Calculated properties

| crystal | symmetry | case | method | remark | result | experimental value |
|---|---|---|---|---|---|---|
| ceria (CeO2) | Fm-3m | - | DFT (PBE) | - | unit-cell edge length a 5.470 Å; mass per unit volume 6.984 g cm⁻³; average nearest-neighbor distance 2.369 Å | a = 5.41 Å (fluorite, X-ray diffraction), density 7.13 g/cm³ (fluorite) |
| Pb4SSe2Te | No. 160 | - | DFT (PBE) | doubtful | average electron effective mass 0.14 m0 | - |
| CoPtSi2 | No. 31 | - | DFT (PBEsol) | - | ΔE_f -0.66 eV per atom | - |
| rock-salt YSb | Fm-3m | on the lattice of YBi | PW91 | - | electronic density of states near the Fermi level (within about 0.2 eV) 0.141 states/eV per atom | - |